RPBE//rev-vdW-DF2 gives the elementary step CH2CHCHCO* + O* → CHCHCHCO* + OH* on Rh(211) (remark: not checked against measurements) a reaction energy at infinite separation of the adsorbed species of -0.03 eV.
optB88-vdW//r2SCAN+rVV10 predicts that the reaction HfCl4 → HfCl3* + Cl* at a full inhibitor layer of CF3COOH (bound by CF3COOH → C2OF3* + O* + ½ H2; 3.4 per nm²) on bare tungsten(110) (1.48 nm² surface unit cell) (remark: not checked against measurements) has an adsorbed-product state energy with respect to the isolated reactants of -1.54 eV.
optB88-vdW//r2SCAN+rVV10 predicts that the reaction [C4H10O3Si]H* + Ru(EtCp)2 → [C4H10O3Si]Ru(EtCp)* + EtCpH (Ru(EtCp)2 = bis(ethylcyclopentadienyl)ruthenium) at a full inhibitor layer of butyltrihydroxysilane (bound by Si(nBu)(OH)3 → SiC4H11O3* + H*; 2.8 per nm²), less one molecule per cell, on methylated amorphous SiO2 with 2.8 × 10¹⁴ Si-CH3/cm² and 1.4 × 10¹⁴ OH/cm² (SiOCH model) (1.45 nm² surface unit cell) (remark: not checked against measurements; one patch of a glass that a learned potential made; the slab may have a lower form) has an adsorbed-product state energy with respect to the isolated reactants of -0.08 eV.
r2SCAN+rVV10 gives the etch step F2(g) → F (on a further H) + F (on the site's neighbour Si), with the surface's Si-H parted, which frees HF (the first reaction of F2 near the Si-Si chain bond of (*Si)(*SiH)2SiF) on Si(110) surface with each topmost Si atom bonded to one H atom (1.25 nm² supercell) (remark: not checked against measurements) a reaction energy from separated reactants to product of -6.93 eV.
RPBE//rev-vdW-DF2 predicts that Ru(CH2CHCHCH2)(CO)3(ads) → Ru(CO)3(ads) + CH2CHCHCH2(ads) on Ru(0001) (remark: this method puts whole depositions too far uphill) has a reaction energy at infinite separation of the adsorbed species of -0.18 eV.
rev-vdW-DF2//r2SCAN+rVV10 predicts that the reaction BuSH → SBu* + H* (by S-H scission; BuSH = butanethiol) on amorphous HfO2 with 6.7 × 10¹⁴ F atoms/cm² (1.19 nm² surface unit cell) (remark: not checked against measurements; one patch of a glass that a learned potential made; the slab has a lower form) has an adsorbed-product state energy with respect to the isolated reactants of -0.38 eV.
optB88-vdW//rev-vdW-DF2 gives the surface reaction HCOOH(ad) → CHOH(ad) + O(ad) on ethylbenzene-modified Mo(110) (1.7 molecules nm⁻²) (1.75 nm² cell, PhEt: ethylbenzene) (remark: not checked against measurements; the search may have missed a lower arrangement of the layer) a reaction energy at infinite separation of the adsorbed species of -1.02 eV.
optB88-vdW//rev-vdW-DF2 predicts that the elementary step CH3N* + * → CH3* + N* on C54-TiSi2(111) with Si termination (remark: not checked against measurements) has a reaction energy at infinite separation of the adsorbed species of -0.40 eV.
r2SCAN+rVV10 predicts that the reaction O-H* + B2H6 → O-B2H5* + H2 on amorphous Al2O3 with 7.2 OH/nm² (1.11 nm² surface unit cell) (remark: not checked against measurements; one patch of a glass that a learned potential made; other bonds change too; the slab has a lower form) has an adsorbed-product state energy with respect to the isolated reactants of -0.75 eV, an overall reaction energy, separated reactants to separated products of -0.63 eV and an E_des of the gaseous product of 0.12 eV.
r2SCAN+rVV10 predicts that the etch step HCl(g) → Cl (on 1 Cu) + H (on 1 O) (HCl splitting its H-Cl bond, starting over Cu and O) on Cu2O(111) (clean surface) (1.24 nm² supercell) (remark: not checked against measurements; the surface is metastable, as it has a lower form) has a reaction energy from separated reactants to product of -1.85 eV.
optB88-vdW//rev-vdW-DF2 gives CH3C(N)NCH2O* → CH3C(N)NCHO* + H* on Cu(111) (remark: not checked against measurements) a reaction energy at infinite separation of the adsorbed species of -0.35 eV.
r2SCAN+rVV10//rev-vdW-DF2 predicts that the reaction SiH2I(a) → SiH2(a) + I(a) on IrSi(011), Si termination, b < a < c axis convention (remark: not checked against measurements) has a reaction energy at infinite separation of the adsorbed species of -0.23 eV.
rev-vdW-DF2//r2SCAN+rVV10 gives the etch step *NbCl2 + *Cl → NbCl3(g) (the Nb is an adatom, and takes Cl from the terrace) on Nb(110) with a terrace Cl coverage of 0.8 nm⁻² (surface unit cell of 1.23 nm²) (remark: not checked against measurements; the open-shell product is less sure) an overall reaction energy to the desorbed products of 5.69 eV, a desorption energy of the volatile product of 5.17 eV and a product desorption energy from the most stable adsorption geometry found of 5.32 eV.
RPBE//rev-vdW-DF2 predicts that the reaction SiOH* → OH* + Si* on Si-terminated hexagonal MoSi2(10-11) (remark: not checked against measurements) has a reaction energy at infinite separation of the adsorbed species of 0.04 eV.
optB88-vdW//rev-vdW-DF2 gives dissociative splitting of B2(ads) to 2 B(ads) over Si-terminated NbSi2 (10-12) (remark: not checked against measurements) a reaction energy at infinite separation of the adsorbed species of -0.71 eV.
rev-vdW-DF2 predicts that the reaction cyclo[C(CH2CH3)(SiH)CHCHCHCH]* → cyclo[C(CH2CH3)(Si)CHCHCHCH]* + H* on Ru/Si-terminated CsCl-type RuSi(110) (remark: not checked against measurements) has a reaction energy at infinite separation of the adsorbed species of 0.29 eV.
rev-vdW-DF2 predicts that the conversion of adsorbed AlI3 and adsorbed RhCl3 into adsorbed AlClI3 and adsorbed RhCl2 on Al/Rh-terminated RhAl(110) (remark: this method puts whole depositions too far uphill) has a reaction energy at infinite separation of the adsorbed species of -0.53 eV.
r2SCAN+rVV10//rev-vdW-DF2 gives the reaction CH3N(CH3)CH2CHN(CH3)CH3* → CH3N(CH3)CH2CH* + N(CH3)2* on Si-terminated CoSi2(111) (remark: not checked against measurements) a reaction energy at infinite separation of the adsorbed species of -1.09 eV.
rev-vdW-DF2 predicts that the elementary step SiHCl* → SiH* + Cl* at the Co/Si-terminated (100) surface of CoSi (remark: not checked against measurements) has a reaction energy at infinite separation of the adsorbed species of 0.15 eV.
ωB97M-V//r2SCAN+rVV10 gives the reaction ethanedithiol → C2H5S2* + H* (by S-H scission, opening one of the surface's Si-N bonds; ethanedithiol = 1,2-ethanedithiol) on amorphous Si3N4 with 4.3 NH2 and 4.3 NH per nm² (1.16 nm² cell) (remark: not checked against measurements; its edge-sharing tetrahedra may be unusually reactive; one patch of a glass that a learned potential made; the slab has a lower form) an adsorbed-product state energy with respect to the isolated reactants of -0.65 eV.
rev-vdW-DF2 gives the elementary step Al(CH3)2BrCl* → Al(CH3)2Cl* + Br* at the Al/Sc-terminated (111) surface of Al3Sc (remark: this method puts whole depositions too far uphill) a reaction energy at infinite separation of the adsorbed species of -0.42 eV.
optB88-vdW//rev-vdW-DF2 predicts that ligand loss from Al(CH3CH(CH2)CH3)2Cl* to give Al(CH3CH(CH2)CH3)Cl* and CH3CH(CH2)CH3* on aluminum-terminated γ-TiAl(110) (remark: this method puts whole depositions too far uphill) has a reaction energy at infinite separation of the adsorbed species of -0.10 eV.
RPBE//rev-vdW-DF2 gives the elementary step CH3CHCHC* → CH2CHCHC* + H* at the N/Ti-terminated (100) surface of TiN (remark: not checked against measurements) a reaction energy at infinite separation of the adsorbed species of 0.74 eV.
HSE06-D3(BJ)//r2SCAN+rVV10 predicts that the reaction Sn (second layer) + Si (top layer) → Sn (top layer) + Si (second layer) (direct exchange between the top two layers; the two bonded atoms swap places directly, with no adatom or vacancy to help) on Cl-covered Si(001)-2×1, strained by −3.0% in its plane (surface cell area 2.22 nm²) (remark: not checked against measurements) has an energy of reaction of -0.07 eV.